Computed values

* monoclinic In₅Ga₂As₇ (space group Cm, no. 8), substitutional Zn on the In site (Zn_In) (site 4 of 5), 1 out of 15: PBEsol substitution energy 0.45 eV